Calculated properties

1. wurtzite GaN (space group P63mc), Mn on Ga's site next to interstitial N, charge +1, spin 2, about Cs symmetry, nucleus: Ga with 4 N at 1.94 to 1.96 Å, 3.17 Å from the atom with the most spin, mean of 2 alike: HSE06 (remark: a state with opposed spins is lower; not HSE06's ground state; the isotropic part lacks core polarization) gallium-69 hyperfine parameter along the principal axis of weakest coupling 12.8 MHz, ⁶⁹Ga principal hyperfine coupling constant (second largest in magnitude) 13.3 MHz, largest-magnitude principal value of the ⁶⁹Ga hyperfine tensor 16.5 MHz
2. monoclinic Ga2O3, calcium at the gallium position paired with hafnium at the gallium position, charge +1, spin 1/2, on the Ga site with 6 O at a mean 2.00 Å and the Ga site with 6 O at a mean 2.00 Å, about C1 symmetry, nucleus: Ga with 6 O at 1.93 to 2.07 Å, 2.07 Å from the atom with the most spin: HSE06 (remark: the isotropic part lacks core polarization) gallium-69 hyperfine parameter along the principal axis of weakest coupling -42.8 MHz, ⁶⁹Ga principal hyperfine coupling constant (second largest in magnitude) -43.8 MHz, largest-magnitude principal value of the ⁶⁹Ga hyperfine tensor -45.1 MHz
3. AsGa, oxygen at the arsenic position paired with tellurium at the arsenic position, charge +1, spin 1/2, about C1 symmetry, nucleus: Ga with 3 As at 2.46 Å, with the most spin: HSE06 (remark: this charge is never the stable one; the isotropic part lacks core polarization) gallium-69 hyperfine parameter along the principal axis of weakest coupling 1578 MHz, ⁶⁹Ga principal hyperfine coupling constant (second largest in magnitude) 1579 MHz, largest-magnitude principal value of the ⁶⁹Ga hyperfine tensor 1803 MHz